Si2Sn (space group No. 119) by mBJ => calculated widest gap near the Fermi level 0.851 eV, calculated gap between filled and empty levels 0.851 eV
diamond cubic Si (space group No. 227), (110) face, 7.7-Å-thick slab passivated with hydrogen by HSE06@PBE => ionization energy 5.1 eV
Ba4SnPbO8 (space group Cmmm) by r²SCAN+D3(BJ) (remark: doubtful: the cell and its end members may not have kept one structure) => energy of mixing from Ba2PbO4 and Ba2SnO4 in the I4/mmm structure 0.881 meV/atom
Cd3S2Te (space group No. 12) by DFT (r2SCAN) => mean distance from Te to its 6 nearest neighbours 2.986 Å